Relaxed structures from a DFT study of these cases:
- a 2-atom Nb cluster on bare Ge(100), with buckled dimers (p(2×2))
- a single Nb adatom on bare Ge(100), with buckled dimers (p(2×2))
- a 3-atom Nb cluster on bare Ge(100), with buckled dimers (p(2×2))
- a 4-atom Nb cluster on bare Ge(100), with buckled dimers (p(2×2))
- a 5-atom Nb cluster on bare Ge(100), with buckled dimers (p(2×2))
- a 6-atom Nb cluster on bare Ge(100), with buckled dimers (p(2×2))

They can include metastable forms and reference structures, such as a clean host or a free molecule. Learned potentials proposed many of the starting structures, and made any amorphous part.

A slab (Ge56H16Nb4), relaxed in PBEsol with the first 32 atoms held:
76
Lattice="11.3135 0 0 0 11.3135 0 0 0 28.2" pbc="T T F"
H 3.683 0.842 2.007
H 9.322 0.855 2
H 4.815 1.974 2.007
H 10.459 1.992 2
H 0.855 3.665 2
H 6.499 3.683 2.007
H 1.992 4.802 2
H 7.63 4.815 2.007
H 3.665 6.512 2
H 9.34 6.499 2.007
H 4.802 7.648 2
H 10.472 7.63 2.007
H 0.842 9.34 2.007
H 6.512 9.322 2
H 1.974 10.472 2.007
H 7.648 10.459 2
Ge 2.828 0 2.938
Ge 8.485 0 2.938
Ge 0 2.828 2.938
Ge 5.657 2.828 2.938
Ge 2.828 5.657 2.938
Ge 8.485 5.657 2.938
Ge 0 8.485 2.938
Ge 5.657 8.485 2.938
Ge 1.414 1.414 4.352
Ge 7.071 1.414 4.352
Ge 4.243 4.242 4.352
Ge 9.899 4.242 4.352
Ge 1.414 7.071 4.352
Ge 7.071 7.071 4.352
Ge 4.243 9.899 4.352
Ge 9.899 9.899 4.352
Ge 5.642 0.019 5.754
Ge 11.279 0.033 5.78
Ge 8.522 2.79 5.781
Ge 2.792 2.866 5.781
Ge 0.034 5.624 5.781
Ge 5.671 5.637 5.753
Ge 2.813 8.496 5.753
Ge 8.502 8.473 5.755
Ge 4.24 1.453 7.125
Ge 7.08 4.21 7.125
Ge 9.937 7.073 7.128
Ge 1.383 9.903 7.124
Ge 4.14 6.965 7.159
Ge 7.173 10.004 7.16
Ge 9.944 1.455 7.333
Ge 1.366 4.198 7.332
Ge 5.649 8.492 8.379
Ge 2.67 0.163 8.461
Ge 5.662 2.831 8.527
Ge 8.646 5.503 8.463
Ge 0.006 8.489 8.531
Ge 8.509 0.022 8.81
Ge 2.801 5.633 8.803
Ge 11.311 2.828 8.967
Ge 7.214 6.927 9.796
Ge 4.096 10.048 9.796
Ge 7.075 1.606 10.107
Ge 4.243 4.058 10.099
Ge 1.228 7.07 10.109
Ge 10.093 9.902 10.11
Ge 1.525 1.298 10.289
Ge 9.782 4.358 10.29
Nb 4.656 7.487 10.687
Nb 6.658 9.486 10.687
Ge 5.261 0.551 11.448
Ge 6.061 5.117 11.437
Ge 9.031 8.082 11.445
Ge 2.288 8.896 11.441
Ge 3.345 2.351 11.775
Ge 7.968 3.309 11.791
Ge 10.836 6.172 11.787
Ge 0.479 10.804 11.797
Nb 6.678 7.469 12.332
Nb 4.642 9.512 12.332

A slab (Ge56H16Nb4), relaxed in rev-vdW-DF2 with the first 32 atoms held:
76
Lattice="11.3135 0 0 0 11.3135 0 0 0 28.2" pbc="T T F"
H 3.683 0.842 2.007
H 9.322 0.855 2
H 4.815 1.974 2.007
H 10.459 1.992 2
H 0.855 3.665 2
H 6.499 3.683 2.007
H 1.992 4.802 2
H 7.63 4.815 2.007
H 3.665 6.512 2
H 9.34 6.499 2.007
H 4.802 7.648 2
H 10.472 7.63 2.007
H 0.842 9.34 2.007
H 6.512 9.322 2
H 1.974 10.472 2.007
H 7.648 10.459 2
Ge 2.828 0 2.938
Ge 8.485 0 2.938
Ge 0 2.828 2.938
Ge 5.657 2.828 2.938
Ge 2.828 5.657 2.938
Ge 8.485 5.657 2.938
Ge 0 8.485 2.938
Ge 5.657 8.485 2.938
Ge 1.414 1.414 4.352
Ge 7.071 1.414 4.352
Ge 4.243 4.242 4.352
Ge 9.899 4.242 4.352
Ge 1.414 7.071 4.352
Ge 7.071 7.071 4.352
Ge 4.243 9.899 4.352
Ge 9.899 9.899 4.352
Ge 5.639 0.02 5.786
Ge 11.282 0.03 5.811
Ge 8.519 2.792 5.81
Ge 2.795 2.864 5.81
Ge 0.032 5.626 5.811
Ge 5.675 5.636 5.786
Ge 2.814 8.498 5.785
Ge 8.5 8.471 5.785
Ge 4.239 1.454 7.191
Ge 7.074 4.202 7.191
Ge 4.148 6.972 7.217
Ge 9.932 7.07 7.19
Ge 1.382 9.899 7.19
Ge 7.164 9.997 7.217
Ge 9.944 1.456 7.381
Ge 1.369 4.2 7.381
Ge 5.656 8.485 8.507
Ge 2.666 0.164 8.557
Ge 5.656 2.828 8.631
Ge 8.648 5.492 8.557
Ge 0 8.485 8.625
Ge 8.503 0.018 8.876
Ge 2.809 5.638 8.876
Ge 0 2.827 9.037
Ge 7.221 6.906 9.946
Ge 4.092 10.064 9.948
Ge 7.074 1.585 10.223
Ge 4.238 4.071 10.223
Ge 1.237 7.064 10.218
Ge 10.076 9.906 10.218
Ge 1.514 1.313 10.407
Ge 9.799 4.342 10.407
Nb 4.657 7.486 10.86
Nb 6.657 9.484 10.86
Ge 5.252 0.563 11.633
Ge 6.061 5.093 11.632
Ge 9.051 8.071 11.61
Ge 2.262 8.898 11.612
Ge 3.306 2.405 11.946
Ge 8.007 3.251 11.945
Ge 10.889 6.129 11.951
Ge 0.424 10.84 11.951
Nb 6.682 7.463 12.518
Nb 4.632 9.507 12.518

A slab (Ge56H16Nb4), relaxed in PBEsol with the first 32 atoms held:
76
Lattice="11.3135 0 0 0 11.3135 0 0 0 28.2" pbc="T T F"
H 3.683 0.842 2.007
H 9.322 0.855 2
H 4.815 1.974 2.007
H 10.459 1.992 2
H 0.855 3.665 2
H 6.499 3.683 2.007
H 1.992 4.802 2
H 7.63 4.815 2.007
H 3.665 6.512 2
H 9.34 6.499 2.007
H 4.802 7.648 2
H 10.472 7.63 2.007
H 0.842 9.34 2.007
H 6.512 9.322 2
H 1.974 10.472 2.007
H 7.648 10.459 2
Ge 2.828 0 2.938
Ge 8.485 0 2.938
Ge 0 2.828 2.938
Ge 5.657 2.828 2.938
Ge 2.828 5.657 2.938
Ge 8.485 5.657 2.938
Ge 0 8.485 2.938
Ge 5.657 8.485 2.938
Ge 1.414 1.414 4.352
Ge 7.071 1.414 4.352
Ge 4.243 4.242 4.352
Ge 9.899 4.242 4.352
Ge 1.414 7.071 4.352
Ge 7.071 7.071 4.352
Ge 4.243 9.899 4.352
Ge 9.899 9.899 4.352
Ge 5.611 0.066 5.725
Ge 5.685 5.597 5.748
Ge 8.55 8.444 5.732
Ge 2.774 8.507 5.749
Ge 11.293 0.018 5.792
Ge 2.828 2.846 5.819
Ge 8.51 2.801 5.791
Ge 0.017 5.658 5.818
Ge 3.909 6.731 7.042
Ge 7.226 10.064 6.98
Ge 4.337 1.513 7.247
Ge 7.121 4.229 7.188
Ge 10.003 7.166 7.249
Ge 1.406 9.941 7.189
Ge 9.996 1.504 7.336
Ge 1.291 4.119 7.327
Ge 5.524 8.349 7.807
Ge 2.751 0.172 8.496
Ge 8.675 5.566 8.493
Ge 5.777 2.897 8.734
Ge 0.079 8.599 8.743
Ge 2.653 5.473 8.872
Ge 8.699 0.21 8.986
Ge 11.308 2.811 9.088
Nb 6.827 9.63 9.591
Ge 7.137 7.04 9.654
Ge 4.231 9.946 9.653
Nb 4.459 7.268 10.005
Ge 4.362 4.239 10.265
Ge 1.429 7.185 10.271
Ge 1.674 1.28 10.367
Ge 9.785 4.495 10.368
Ge 7.19 2.011 10.616
Ge 10.508 10.012 10.628
Nb 8.085 10.898 11.31
Ge 5.446 0.098 11.467
Ge 8.589 8.258 11.478
Ge 6.012 5.764 11.569
Ge 2.961 8.825 11.581
Ge 3.662 2.154 11.735
Ge 10.664 6.481 11.734
Nb 5.838 8.666 11.804
Ge 7.867 3.96 12.086
Ge 1.151 10.674 12.087

A slab (Ge56H16Nb4), relaxed in rev-vdW-DF2 with the first 32 atoms held:
76
Lattice="11.3135 0 0 0 11.3135 0 0 0 28.2" pbc="T T F"
H 3.683 0.842 2.007
H 9.322 0.855 2
H 4.815 1.974 2.007
H 10.459 1.992 2
H 0.855 3.665 2
H 6.499 3.683 2.007
H 1.992 4.802 2
H 7.63 4.815 2.007
H 3.665 6.512 2
H 9.34 6.499 2.007
H 4.802 7.648 2
H 10.472 7.63 2.007
H 0.842 9.34 2.007
H 6.512 9.322 2
H 1.974 10.472 2.007
H 7.648 10.459 2
Ge 2.828 0 2.938
Ge 8.485 0 2.938
Ge 0 2.828 2.938
Ge 5.657 2.828 2.938
Ge 2.828 5.657 2.938
Ge 8.485 5.657 2.938
Ge 0 8.485 2.938
Ge 5.657 8.485 2.938
Ge 1.414 1.414 4.352
Ge 7.071 1.414 4.352
Ge 4.243 4.242 4.352
Ge 9.899 4.242 4.352
Ge 1.414 7.071 4.352
Ge 7.071 7.071 4.352
Ge 4.243 9.899 4.352
Ge 9.899 9.899 4.352
Ge 11.293 0.016 5.823
Ge 5.619 0.059 5.764
Ge 2.829 2.846 5.846
Ge 8.506 2.804 5.823
Ge 5.689 5.595 5.777
Ge 0.013 5.662 5.845
Ge 2.771 8.512 5.778
Ge 8.54 8.453 5.766
Ge 3.914 6.738 7.092
Ge 7.238 10.074 7.071
Ge 4.337 1.514 7.304
Ge 7.121 4.233 7.253
Ge 9.998 7.17 7.306
Ge 1.407 9.945 7.254
Ge 10 1.511 7.393
Ge 1.287 4.12 7.375
Ge 5.527 8.353 7.912
Ge 2.738 0.195 8.593
Ge 8.684 5.564 8.592
Ge 5.771 2.905 8.825
Ge 0.076 8.602 8.831
Ge 2.653 5.482 8.938
Ge 8.72 0.236 9.106
Ge 11.308 2.822 9.18
Nb 6.826 9.647 9.718
Ge 7.145 7.042 9.79
Ge 4.219 9.967 9.786
Nb 4.457 7.282 10.137
Ge 4.337 4.245 10.374
Ge 1.42 7.168 10.378
Ge 1.665 1.296 10.504
Ge 9.785 4.493 10.506
Ge 7.183 2.026 10.744
Ge 10.515 10.016 10.752
Nb 8.088 10.914 11.448
Ge 5.432 0.118 11.659
Ge 5.993 5.765 11.739
Ge 8.601 8.26 11.665
Ge 2.944 8.82 11.744
Ge 3.62 2.222 11.925
Ge 10.711 6.448 11.927
Nb 5.839 8.671 11.952
Ge 7.869 3.943 12.267
Ge 1.122 10.694 12.271

A slab (Ge56H16Nb5, net moment 1 μB), relaxed in r2SCAN+rVV10 with the first 32 atoms held:
77
Lattice="11.3135 0 0 0 11.3135 0 0 0 28.2" pbc="T T F"
H 3.683 0.842 2.007
H 9.322 0.855 2
H 4.815 1.974 2.007
H 10.459 1.992 2
H 0.855 3.665 2
H 6.499 3.683 2.007
H 1.992 4.802 2
H 7.63 4.815 2.007
H 3.665 6.512 2
H 9.34 6.499 2.007
H 4.802 7.648 2
H 10.472 7.63 2.007
H 0.842 9.34 2.007
H 6.512 9.322 2
H 1.974 10.472 2.007
H 7.648 10.459 2
Ge 2.828 0 2.938
Ge 8.485 0 2.938
Ge 0 2.828 2.938
Ge 5.657 2.828 2.938
Ge 2.828 5.657 2.938
Ge 8.485 5.657 2.938
Ge 0 8.485 2.938
Ge 5.657 8.485 2.938
Ge 1.414 1.414 4.352
Ge 7.071 1.414 4.352
Ge 4.243 4.242 4.352
Ge 9.899 4.242 4.352
Ge 1.414 7.071 4.352
Ge 7.071 7.071 4.352
Ge 4.243 9.899 4.352
Ge 9.899 9.899 4.352
Ge 2.814 2.833 5.743
Ge 11.307 5.649 5.742
Ge 5.679 11.299 5.749
Ge 11.281 0.033 5.789
Ge 8.528 2.79 5.787
Ge 5.679 5.635 5.754
Ge 2.813 8.495 5.757
Ge 8.473 8.511 5.755
Ge 4.234 1.401 7.096
Ge 7.118 4.237 7.147
Ge 4.3 7.115 7.148
Ge 9.889 7.067 7.112
Ge 1.343 4.186 7.177
Ge 1.396 9.917 7.15
Ge 7.119 9.953 7.218
Ge 9.885 1.395 7.346
Ge 2.818 5.651 8.447
Ge 2.793 0.062 8.518
Ge 5.76 2.701 8.46
Ge 8.544 5.65 8.548
Ge 11.196 8.558 8.507
Ge 5.685 8.524 8.589
Ge 0.002 2.847 8.81
Ge 8.465 11.285 8.848
Ge 4.329 4.124 9.826
Ge 1.38 7.201 9.907
Ge 4.306 10.065 9.922
Ge 7.216 7.158 9.97
Ge 1.441 1.292 10.159
Ge 7.018 1.522 10.204
Ge 9.827 4.331 10.192
Ge 9.939 9.786 10.227
Nb 1.982 4.803 10.918
Ge 6.349 5.065 11.122
Ge 2.192 9.234 11.222
Ge 3.317 2.336 11.495
Ge 5.229 0.429 11.639
Ge 10.941 6.175 11.573
Ge 8.089 3.267 11.717
Ge 8.843 8.014 11.735
Ge 0.342 10.917 11.7
Nb 4.062 4.92 12.396
Nb 2.558 6.869 12.409
Nb 5.751 7.339 12.393
Nb 4.478 9.114 12.428

A slab (Ge56H16Nb5, net moment 1 μB), relaxed in r2SCAN+rVV10 with the first 32 atoms held:
77
Lattice="11.3135 0 0 0 11.3135 0 0 0 28.2" pbc="T T F"
H 3.683 0.842 2.007
H 9.322 0.855 2
H 4.815 1.974 2.007
H 10.459 1.992 2
H 0.855 3.665 2
H 6.499 3.683 2.007
H 1.992 4.802 2
H 7.63 4.815 2.007
H 3.665 6.512 2
H 9.34 6.499 2.007
H 4.802 7.648 2
H 10.472 7.63 2.007
H 0.842 9.34 2.007
H 6.512 9.322 2
H 1.974 10.472 2.007
H 7.648 10.459 2
Ge 2.828 0 2.938
Ge 8.485 0 2.938
Ge 0 2.828 2.938
Ge 5.657 2.828 2.938
Ge 2.828 5.657 2.938
Ge 8.485 5.657 2.938
Ge 0 8.485 2.938
Ge 5.657 8.485 2.938
Ge 1.414 1.414 4.352
Ge 7.071 1.414 4.352
Ge 4.243 4.242 4.352
Ge 9.899 4.242 4.352
Ge 1.414 7.071 4.352
Ge 7.071 7.071 4.352
Ge 4.243 9.899 4.352
Ge 9.899 9.899 4.352
Ge 5.637 0.03 5.749
Ge 5.677 5.622 5.744
Ge 2.798 8.501 5.744
Ge 8.513 8.468 5.749
Ge 11.292 0.021 5.775
Ge 8.509 2.803 5.775
Ge 2.792 2.87 5.775
Ge 0.038 5.623 5.775
Ge 4.231 1.46 7.119
Ge 7.082 4.216 7.146
Ge 4.088 6.913 7.109
Ge 9.942 7.061 7.12
Ge 1.391 9.907 7.145
Ge 7.135 9.966 7.134
Ge 9.949 1.461 7.289
Ge 1.358 4.189 7.325
Ge 5.596 8.419 8.254
Ge 2.69 0.166 8.467
Ge 5.66 2.82 8.53
Ge 8.652 5.518 8.469
Ge 11.306 8.488 8.53
Ge 8.534 0.048 8.765
Ge 2.788 5.616 8.784
Ge 11.303 2.817 8.932
Ge 7.316 6.997 9.821
Ge 4.169 10.146 9.822
Ge 7.086 1.587 10.111
Ge 4.26 4.08 10.102
Ge 1.252 7.088 10.103
Ge 10.074 9.914 10.111
Nb 6.768 9.598 10.242
Ge 1.531 1.337 10.254
Ge 9.822 4.358 10.256
Nb 4.737 7.566 10.657
Ge 6.139 5.179 11.339
Ge 2.349 8.97 11.336
Ge 5.227 0.623 11.506
Ge 9.109 8.056 11.504
Ge 3.292 2.442 11.776
Ge 8.029 3.311 11.764
Ge 10.928 6.119 11.777
Ge 0.485 10.859 11.764
Nb 6.721 7.553 12.418
Nb 4.724 9.547 12.419
Nb 7.244 10.079 12.688

A slab (Ge56H16Nb5, net moment 1 μB), relaxed in r2SCAN+rVV10 with the first 32 atoms held:
77
Lattice="11.3135 0 0 0 11.3135 0 0 0 28.2" pbc="T T F"
H 3.683 0.842 2.007
H 9.322 0.855 2
H 4.815 1.974 2.007
H 10.459 1.992 2
H 0.855 3.665 2
H 6.499 3.683 2.007
H 1.992 4.802 2
H 7.63 4.815 2.007
H 3.665 6.512 2
H 9.34 6.499 2.007
H 4.802 7.648 2
H 10.472 7.63 2.007
H 0.842 9.34 2.007
H 6.512 9.322 2
H 1.974 10.472 2.007
H 7.648 10.459 2
Ge 2.828 0 2.938
Ge 8.485 0 2.938
Ge 0 2.828 2.938
Ge 5.657 2.828 2.938
Ge 2.828 5.657 2.938
Ge 8.485 5.657 2.938
Ge 0 8.485 2.938
Ge 5.657 8.485 2.938
Ge 1.414 1.414 4.352
Ge 7.071 1.414 4.352
Ge 4.243 4.242 4.352
Ge 9.899 4.242 4.352
Ge 1.414 7.071 4.352
Ge 7.071 7.071 4.352
Ge 4.243 9.899 4.352
Ge 9.899 9.899 4.352
Ge 2.795 2.87 5.722
Ge 5.651 5.664 5.737
Ge 11.297 5.655 5.734
Ge 5.689 11.278 5.741
Ge 8.565 2.767 5.777
Ge 2.776 8.525 5.783
Ge 8.501 8.503 5.793
Ge 11.284 11.312 5.811
Ge 4.194 1.391 7.015
Ge 7.073 4.198 7.053
Ge 4.167 7.022 7.134
Ge 1.235 4.109 7.162
Ge 10.041 7.161 7.172
Ge 1.292 9.825 7.262
Ge 7.163 9.986 7.257
Ge 9.912 1.395 7.355
Ge 2.586 0.227 8.408
Ge 5.889 2.504 8.359
Ge 8.623 5.618 8.379
Ge 2.588 5.571 8.482
Ge 5.526 8.653 8.509
Ge 8.533 0.03 8.903
Ge 11.243 2.866 8.904
Ge 0.142 8.309 8.916
Ge 4.155 3.803 9.548
Ge 7.227 7.157 9.73
Ge 4.153 10.363 9.738
Nb 4.563 6.441 9.924
Nb 6.786 4.489 10.052
Ge 9.94 4.628 10.194
Ge 1.402 1.33 10.273
Ge 7.179 1.65 10.314
Ge 10.033 9.841 10.299
Ge 1.536 6.713 10.543
Nb 5.478 8.811 11.32
Ge 2.58 9.17 11.317
Ge 3.558 2.208 11.382
Ge 5.381 0.356 11.476
Ge 8.292 8.441 11.597
Ge 0.577 10.781 11.79
Ge 4.671 4.508 11.965
Ge 8.484 3.996 12.092
Nb 6.766 6.159 12.123
Ge 9.693 6.387 12.202
Nb 3.809 7.062 12.251

A slab (Ge56H16Nb5, net moment 1 μB), relaxed in PBEsol with the first 32 atoms held:
77
Lattice="11.3135 0 0 0 11.3135 0 0 0 28.2" pbc="T T F"
H 3.683 0.842 2.007
H 9.322 0.855 2
H 4.815 1.974 2.007
H 10.459 1.992 2
H 0.855 3.665 2
H 6.499 3.683 2.007
H 1.992 4.802 2
H 7.63 4.815 2.007
H 3.665 6.512 2
H 9.34 6.499 2.007
H 4.802 7.648 2
H 10.472 7.63 2.007
H 0.842 9.34 2.007
H 6.512 9.322 2
H 1.974 10.472 2.007
H 7.648 10.459 2
Ge 2.828 0 2.938
Ge 8.485 0 2.938
Ge 0 2.828 2.938
Ge 5.657 2.828 2.938
Ge 2.828 5.657 2.938
Ge 8.485 5.657 2.938
Ge 0 8.485 2.938
Ge 5.657 8.485 2.938
Ge 1.414 1.414 4.352
Ge 7.071 1.414 4.352
Ge 4.243 4.242 4.352
Ge 9.899 4.242 4.352
Ge 1.414 7.071 4.352
Ge 7.071 7.071 4.352
Ge 4.243 9.899 4.352
Ge 9.899 9.899 4.352
Ge 2.817 2.829 5.746
Ge 11.301 5.653 5.745
Ge 11.279 0.038 5.797
Ge 8.532 2.789 5.796
Ge 5.689 5.628 5.761
Ge 2.808 8.502 5.762
Ge 8.473 8.511 5.76
Ge 5.678 11.299 5.753
Ge 4.236 1.4 7.11
Ge 4.309 7.122 7.141
Ge 9.884 7.068 7.127
Ge 1.334 4.177 7.172
Ge 7.135 4.243 7.172
Ge 1.398 9.928 7.168
Ge 7.126 9.962 7.223
Ge 9.886 1.398 7.368
Ge 2.819 5.645 8.42
Ge 5.777 2.691 8.475
Ge 11.19 8.567 8.521
Ge 2.796 0.071 8.55
Ge 8.55 5.66 8.597
Ge 5.687 8.531 8.592
Ge 0.009 2.862 8.841
Ge 8.464 11.282 8.875
Ge 4.316 4.113 9.814
Ge 1.397 7.193 9.89
Ge 4.316 10.062 9.947
Ge 7.205 7.182 10.007
Ge 1.441 1.304 10.197
Ge 7.009 1.511 10.248
Ge 9.859 4.355 10.249
Ge 9.925 9.767 10.261
Nb 1.966 4.779 10.854
Ge 6.353 5.043 11.12
Ge 2.171 9.237 11.233
Ge 3.32 2.347 11.531
Ge 10.99 6.208 11.622
Ge 5.207 0.419 11.695
Ge 8.091 3.272 11.745
Ge 0.334 10.912 11.721
Ge 8.839 7.992 11.789
Nb 4.046 4.925 12.347
Nb 2.556 6.859 12.353
Nb 5.722 7.3 12.371
Nb 4.455 9.087 12.412

A slab (Ge56H16Nb5, net moment 1 μB), relaxed in rev-vdW-DF2 with the first 32 atoms held:
77
Lattice="11.3135 0 0 0 11.3135 0 0 0 28.2" pbc="T T F"
H 3.683 0.842 2.007
H 9.322 0.855 2
H 4.815 1.974 2.007
H 10.459 1.992 2
H 0.855 3.665 2
H 6.499 3.683 2.007
H 1.992 4.802 2
H 7.63 4.815 2.007
H 3.665 6.512 2
H 9.34 6.499 2.007
H 4.802 7.648 2
H 10.472 7.63 2.007
H 0.842 9.34 2.007
H 6.512 9.322 2
H 1.974 10.472 2.007
H 7.648 10.459 2
Ge 2.828 0 2.938
Ge 8.485 0 2.938
Ge 0 2.828 2.938
Ge 5.657 2.828 2.938
Ge 2.828 5.657 2.938
Ge 8.485 5.657 2.938
Ge 0 8.485 2.938
Ge 5.657 8.485 2.938
Ge 1.414 1.414 4.352
Ge 7.071 1.414 4.352
Ge 4.243 4.242 4.352
Ge 9.899 4.242 4.352
Ge 1.414 7.071 4.352
Ge 7.071 7.071 4.352
Ge 4.243 9.899 4.352
Ge 9.899 9.899 4.352
Ge 11.281 0.037 5.826
Ge 2.819 2.827 5.778
Ge 8.529 2.792 5.825
Ge 5.689 5.626 5.792
Ge 11.3 5.655 5.775
Ge 2.805 8.502 5.793
Ge 8.473 8.509 5.791
Ge 5.676 11.3 5.783
Ge 4.231 1.394 7.176
Ge 1.338 4.181 7.225
Ge 7.137 4.246 7.234
Ge 4.304 7.118 7.199
Ge 9.883 7.065 7.191
Ge 1.401 9.929 7.23
Ge 7.114 9.951 7.278
Ge 9.883 1.396 7.417
Ge 2.817 5.645 8.519
Ge 5.78 2.687 8.562
Ge 11.188 8.571 8.61
Ge 2.798 0.063 8.654
Ge 8.555 5.658 8.697
Ge 5.673 8.522 8.684
Ge 0.008 2.864 8.908
Ge 8.458 11.274 8.942
Ge 4.326 4.109 9.944
Ge 1.392 7.208 10.024
Ge 7.192 7.175 10.131
Ge 4.317 10.051 10.09
Ge 1.429 1.314 10.306
Ge 7.029 1.507 10.354
Ge 9.878 4.35 10.37
Ge 9.912 9.78 10.373
Nb 1.96 4.774 10.982
Ge 6.364 5.026 11.295
Ge 2.141 9.255 11.42
Ge 3.309 2.332 11.702
Ge 10.982 6.207 11.812
Ge 5.246 0.406 11.856
Ge 8.145 3.228 11.914
Ge 8.801 8.024 11.949
Ge 0.276 10.969 11.887
Nb 4.033 4.905 12.509
Nb 2.526 6.85 12.52
Nb 5.728 7.299 12.545
Nb 4.441 9.09 12.593

A slab (Ge56H16Nb5, net moment 1 μB), relaxed in PBEsol with the first 32 atoms held:
77
Lattice="11.3135 0 0 0 11.3135 0 0 0 28.2" pbc="T T F"
H 3.683 0.842 2.007
H 9.322 0.855 2
H 4.815 1.974 2.007
H 10.459 1.992 2
H 0.855 3.665 2
H 6.499 3.683 2.007
H 1.992 4.802 2
H 7.63 4.815 2.007
H 3.665 6.512 2
H 9.34 6.499 2.007
H 4.802 7.648 2
H 10.472 7.63 2.007
H 0.842 9.34 2.007
H 6.512 9.322 2
H 1.974 10.472 2.007
H 7.648 10.459 2
Ge 2.828 0 2.938
Ge 8.485 0 2.938
Ge 0 2.828 2.938
Ge 5.657 2.828 2.938
Ge 2.828 5.657 2.938
Ge 8.485 5.657 2.938
Ge 0 8.485 2.938
Ge 5.657 8.485 2.938
Ge 1.414 1.414 4.352
Ge 7.071 1.414 4.352
Ge 4.243 4.242 4.352
Ge 9.899 4.242 4.352
Ge 1.414 7.071 4.352
Ge 7.071 7.071 4.352
Ge 4.243 9.899 4.352
Ge 9.899 9.899 4.352
Ge 5.634 0.035 5.754
Ge 11.293 0.02 5.78
Ge 8.508 2.804 5.78
Ge 2.791 2.871 5.78
Ge 0.041 5.621 5.778
Ge 5.681 5.619 5.752
Ge 2.794 8.505 5.751
Ge 8.517 8.467 5.754
Ge 4.229 1.462 7.133
Ge 4.064 6.889 7.114
Ge 9.949 7.063 7.128
Ge 7.145 9.977 7.136
Ge 7.081 4.211 7.162
Ge 1.386 9.905 7.162
Ge 9.955 1.467 7.297
Ge 1.349 4.179 7.336
Ge 5.593 8.418 8.222
Ge 2.68 0.173 8.483
Ge 8.666 5.51 8.475
Ge 5.667 2.81 8.558
Ge 11.3 8.492 8.558
Ge 8.543 0.057 8.784
Ge 2.776 5.607 8.807
Ge 11.301 2.813 8.969
Ge 7.33 7.032 9.794
Ge 4.211 10.16 9.802
Ge 7.109 1.59 10.147
Ge 4.245 4.068 10.117
Ge 1.246 7.079 10.126
Ge 10.072 9.929 10.144
Nb 6.792 9.616 10.188
Ge 1.534 1.324 10.291
Ge 9.819 4.371 10.286
Nb 4.723 7.556 10.589
Ge 6.132 5.208 11.303
Ge 2.379 8.963 11.325
Ge 5.254 0.61 11.528
Ge 9.101 8.068 11.528
Ge 3.321 2.413 11.802
Ge 7.999 3.363 11.794
Ge 10.909 6.146 11.81
Ge 0.519 10.82 11.802
Nb 6.701 7.574 12.378
Nb 4.757 9.519 12.38
Nb 7.244 10.053 12.639

A slab (Ge56H16Nb5, net moment 1 μB), relaxed in rev-vdW-DF2 with the first 32 atoms held:
77
Lattice="11.3135 0 0 0 11.3135 0 0 0 28.2" pbc="T T F"
H 3.683 0.842 2.007
H 9.322 0.855 2
H 4.815 1.974 2.007
H 10.459 1.992 2
H 0.855 3.665 2
H 6.499 3.683 2.007
H 1.992 4.802 2
H 7.63 4.815 2.007
H 3.665 6.512 2
H 9.34 6.499 2.007
H 4.802 7.648 2
H 10.472 7.63 2.007
H 0.842 9.34 2.007
H 6.512 9.322 2
H 1.974 10.472 2.007
H 7.648 10.459 2
Ge 2.828 0 2.938
Ge 8.485 0 2.938
Ge 0 2.828 2.938
Ge 5.657 2.828 2.938
Ge 2.828 5.657 2.938
Ge 8.485 5.657 2.938
Ge 0 8.485 2.938
Ge 5.657 8.485 2.938
Ge 1.414 1.414 4.352
Ge 7.071 1.414 4.352
Ge 4.243 4.242 4.352
Ge 9.899 4.242 4.352
Ge 1.414 7.071 4.352
Ge 7.071 7.071 4.352
Ge 4.243 9.899 4.352
Ge 9.899 9.899 4.352
Ge 5.632 0.033 5.787
Ge 11.295 0.017 5.81
Ge 8.505 2.806 5.811
Ge 2.792 2.871 5.81
Ge 0.039 5.623 5.809
Ge 5.685 5.619 5.78
Ge 2.794 8.509 5.78
Ge 8.515 8.464 5.787
Ge 4.23 1.465 7.194
Ge 7.077 4.211 7.228
Ge 4.077 6.903 7.161
Ge 9.947 7.062 7.195
Ge 1.386 9.903 7.228
Ge 7.131 9.962 7.201
Ge 9.956 1.468 7.349
Ge 1.351 4.183 7.388
Ge 5.585 8.416 8.363
Ge 2.676 0.18 8.576
Ge 8.665 5.505 8.576
Ge 5.662 2.812 8.654
Ge 11.297 8.492 8.655
Ge 8.53 0.046 8.849
Ge 2.789 5.618 8.874
Ge 11.3 2.816 9.042
Ge 7.344 7.026 9.943
Ge 4.198 10.175 9.947
Ge 4.244 4.088 10.237
Ge 1.261 7.074 10.238
Ge 7.104 1.574 10.259
Ge 10.059 9.933 10.26
Ge 1.526 1.345 10.41
Ge 9.831 4.357 10.41
Nb 6.793 9.619 10.352
Nb 4.735 7.563 10.775
Ge 6.136 5.188 11.5
Ge 2.361 8.965 11.504
Ge 5.232 0.657 11.711
Ge 9.145 8.064 11.718
Ge 3.267 2.493 11.974
Ge 8.038 3.297 11.958
Ge 10.98 6.097 11.975
Ge 0.468 10.866 11.96
Nb 6.718 7.576 12.551
Nb 4.751 9.544 12.553
Nb 7.253 10.079 12.819
